| Compound | Symmetry | Method | Formation enthalpy [eV atom⁻¹] |
|---|---|---|---|
| In4SnBi2Te | P4mm | r²SCAN+rVV10 | -0.05 |
| GaAlTe2 | Cmc21 | r²SCAN+rVV10 | -0.43 |
| rhombohedral Sr2PdSe | R-3m | r²SCANh | -1.41 |
| triclinic Li4Mg24Zn8Hf3O40 | P1 | r2SCAN | -2.69 |
| Ca3SiO | Pnma | r²SCAN+rVV10 | -1.68 |
| monoclinic LiMnO4 (lithium permanganate) | C2/m | r²SCAN+rVV10 | -1.50 |
| Zn16ReP7N24 | P1 | r²SCANh | -0.43 |
| Cs2AgVSe2S2 | Fdd2 | r2SCAN | -1.10 |
| monoclinic RbZn2VMoO8 | C2/c | r2SCAN | -2.13 |
| Lu3Co | Pnma | r2SCAN | -0.10 |
| rhombohedral BaMn3Ti18O38 | R-3 | r²SCAN+U | -3.18 |
| tetragonal NaCrF6 | P42/mcm | r²SCAN+U+rVV10 | -2.54 |